First-principles data

We ran HSE06 on Mn2Ni4Au2N (I4/mmm) (remark: not the ground state; doubtful: it includes the strain energy of another functional's geometry) and found that its formation energy per atom is -0.17 eV/atom.
We ran vdW-DF3-opt2 on Hf5CuZn4 (P4/mmm) (remark: doubtful: it includes the strain energy of another functional's geometry) and found that its formation energy per atom is -0.20 eV/atom.
We ran LDA on BaIrNiSi2 (I-4m2) (remark: doubtful: it includes the strain energy of another functional's geometry) and found that its formation energy per atom is -0.66 eV/atom.
When Zr2Pd4ZnAl (P-3m1) is calculated with HSE06 (remark: doubtful: it includes the strain energy of another functional's geometry), the formation energy per atom is -0.88 eV/atom.
When PdCoNiAuIn6 (Pm) is calculated with r2SCAN, the formation energy per atom is -0.21 eV/atom.
When La2Pd6Al (R-3m) is calculated with vdW-DF-C09 (remark: doubtful: it includes the strain energy of another functional's geometry), the formation energy per atom is -0.82 eV/atom.
We ran SevenNet-l3i5 (machine-learned potential) on AgInGeO4 (I-4) and found that its formation energy per atom is -1.23 eV/atom.
We ran r²SCAN+rVV10 on Sn2PtSe6 (P-31m) and found that its formation energy per atom is -0.47 eV/atom.
When ordered AgGaTe0.5Se1.5 (Fmm2) is calculated with AM05, the formation energy per atom is -0.33 eV/atom.
We ran r²SCAN+D3(BJ) on a sheet of HfSbSe4 (C2/m) (1 layer) and found that its formation energy per atom is -0.77 eV/atom.
We ran mBEEF on Zr6N6Te2S (P-31m) (remark: doubtful: it includes the strain energy of another functional's geometry) and found that its formation energy per atom is -1.66 eV/atom.
When ordered Cu2GeSe0.5S0.5Te2 (Cm) is calculated with r2SCAN, the formation energy per atom is -0.17 eV/atom.
We ran PBEsol on NiAuAgIn2 (P3m1) and found that its formation energy per atom is -0.07 eV/atom.
When BaLaNO (Pmc2_1) is calculated with rVV10 (remark: doubtful: it relaxed to a cell whose proportions differ from the given one's by over 8%), the formation energy per atom is -2.03 eV/atom.
When ScAuGa (P-62m) is calculated with r²SCAN+SOC, the formation energy per atom is -0.84 eV/atom.
We ran PET-OMAD-S (machine-learned potential) on BaMg6AgAu3 (Amm2) and found that its formation energy per atom is -0.45 eV/atom.
When WReS4 (P-1) is calculated with MACE-MPA-0 (machine-learned potential) (remark: doubtful: it includes the strain energy of another functional's geometry), the formation energy per atom is -0.58 eV/atom.
When Nb3Ir4Zn (P4/mmm) is calculated with r2SCAN, the formation energy per atom is -0.52 eV/atom.
When Rb3Mn2Br7 (I4/mmm) is calculated with PET-OMat-S (machine-learned potential) (remark: not the ground state), the formation energy per atom is -1.42 eV/atom.
When FeNiMn12Pd2 (Amm2) is calculated with MACE-MPA-0 (machine-learned potential), the formation energy per atom is 0.04 eV/atom.
We ran rev-vdW-DF2 on La2Pd2Ge (P4/mbm) (remark: doubtful: it includes the strain energy of another functional's geometry) and found that its formation energy per atom is -0.84 eV/atom.
When ordered Mg0.4Cd0.6Se0.2S0.2Te0.6 (C222_1) is calculated with PBEsol, the formation energy per atom is -0.62 eV/atom.
When RbIrPoO6 (P312) is calculated with r2SCAN, the formation energy per atom is -1.00 eV/atom.
We ran SCAN+rVV10 on NaLiZnO2 (C2/m) (remark: doubtful: it includes the strain energy of another functional's geometry) and found that its formation energy per atom is -1.77 eV/atom.